{"formula": "Nb contact to GaP (100)", "xc": "r2SCAN with HSE06 band edges", "remark": "this method failed a lab check: a barrier's change between two contacts on one III–V crystal; this method failed a lab check: a barrier's change between two nitrides or other such compounds on Si or Ge", "n-type Schottky barrier height [eV]": 1.08, "p-type Schottky barrier height [eV]": 1.16}
{"formula": "Fd-3m LaRh2(100) on Pm-3m Sr3BiN(100), fit 2", "xc": "r2SCAN+rVV10 with HSE06 band edges", "remark": "this method failed a lab check: a barrier's change between two metals on one substrate", "n-type Schottky barrier height [eV]": 0.729}
{"formula": "RuAl(110) on YF3(010) (β-YF3 structure)", "xc": "r2SCAN+rVV10 with HSE06 band edges", "n-type Schottky barrier height [eV]": 3.64}
{"formula": "Sb(0001) on LaAlO3(11−20) (rhombohedral perovskite structure)", "xc": "r2SCAN+rVV10 with HSE06 band edges", "n-type Schottky barrier height [eV]": 2.00}
{"formula": "fcc Co (100)/ZnAs2 (100) Schottky contact", "xc": "r2SCAN+rVV10 with HSE06 band edges", "remark": "this method failed a lab check: a barrier's change between two metals on one substrate", "n-type Schottky barrier height [eV]": 0.874, "p-type Schottky barrier height [eV]": 0.00612}
{"formula": "Al (100)/CdSiAs2 (110) Schottky contact", "xc": "r2SCAN+rVV10 with HSE06 band edges", "remark": "this method failed a lab check: a barrier's change between two metals on one substrate", "n-type Schottky barrier height [eV]": 0.621, "p-type Schottky barrier height [eV]": 0.833}
{"formula": "Au (111)/TlInSe2 (110) Schottky contact", "xc": "r2SCAN+rVV10 with HSE06 band edges", "remark": "this method failed a lab check: a barrier's change between two metals on one substrate", "n-type Schottky barrier height [eV]": 0.419, "p-type Schottky barrier height [eV]": 0.529}
{"formula": "P6/mmm NbAu2(10-10) on P-3m1 SrMg2N2(10-11), fit 3", "xc": "r2SCAN+rVV10 with HSE06 band edges", "remark": "this method failed a lab check: a barrier's change between two metals on one substrate", "n-type Schottky barrier height [eV]": 0.198, "p-type Schottky barrier height [eV]": 2.75}
{"formula": "monolayer PtTe2 on 1T-TaS2", "xc": "r2SCAN+rVV10 with HSE06 band edges", "remark": "this method failed a lab check: a barrier's change between two contacts, against spectra", "n-type Schottky barrier height [eV]": 0.851, "p-type Schottky barrier height [eV]": -0.200}
{"formula": "Nb (110) deposited on SrF2 (111)", "xc": "r2SCAN+rVV10 with HSE06 band edges", "n-type Schottky barrier height [eV]": 2.50}
{"formula": "Tl on BAs(110)", "xc": "r2SCAN with HSE06 band edges", "remark": "this method failed a lab check: a barrier's change between two contacts on one III–V crystal; this method failed a lab check: a barrier's change between two nitrides or other such compounds on Si or Ge", "n-type Schottky barrier height [eV]": 1.58, "p-type Schottky barrier height [eV]": 0.183}
{"formula": "CoGa3 (100)/CdTe (110) Schottky contact", "xc": "r2SCAN+rVV10 with HSE06 band edges", "remark": "this method failed a lab check: a barrier's change between two metals on one substrate", "n-type Schottky barrier height [eV]": 0.282, "p-type Schottky barrier height [eV]": 1.01}